rhombohedral CoNi$_{2}$Si$_{4}$ [R$\bar{3}$m, no. 166] by PBEsol -> elastic constant C33 338.2 GPa, elastic constant C44 112.5 GPa, Poisson's ratio (Hill average) 0.336, longitudinal speed of sound in a polycrystal 6.994 km/s, transverse speed of sound in a polycrystal 3.474 km/s, elastic Debye temperature 498.4 K